First-principles data

| Formula | Symmetry | Functional | Theoretical least direct gap with spin-orbit coupling [eV] | experimental value |
|---|---|---|---|---|
| orthorhombic IrS4Ta | Pmn21 | r2SCAN+rVV10 | 0.55 | - |
| orthorhombic Bi2Cl2OS | Pmc21 | r2SCAN+rVV10 | 2.25 | - |
| monoclinic AlGa2Te3 | C2/m | r2SCAN+rVV10 | 1.59 | - |
| Zn2TeSe | I-42d | r2SCAN+rVV10 | 1.58 | ZnSe0.5Te0.5 (alloy, F-43m): band gap 2.12 eV |